Calculated properties

SiO2 layer on the (110) surface of silicon, Si dangling bond (backed by two O and one Si) with added F (charge 0; 1.7 Å into the amorphous SiO2 from the interface; nearest its centre are F at 0.8 Å, Si at 0.8 Å and O at 2.0 Å) in a stack by PBEsol on HSE06 geometries (remark: atoms' shifts narrowly missed their lab check; one small model of the interface) -> mean initial-state Si 2p core-electron binding energy shift (ΔCEBE) induced by the defect on 2 atoms lying 3.5 Å from its centre, the lower in value of 2 classes at that radius 0.03 eV, initial-state contribution to the defect-induced Si 2p binding-energy shift ΔE_B of an individual atom 3.5 Å from the defect center (algebraically higher of 2 distinct shifts at that distance) 0.07 eV, defect-induced initial-state Si 2p CLS of a single atom at 3.6 Å from the centre of the defect 0.03 eV, defect-induced initial-state O 1s CLS of a single atom at 3.7 Å from the centre of the defect -0.10 eV, defect-induced initial-state Si 2p CLS of a single atom at 3.7 Å from the centre of the defect -0.07 eV, defect-induced initial-state O 1s CLS of a single atom at 3.9 Å from the centre of the defect -0.08 eV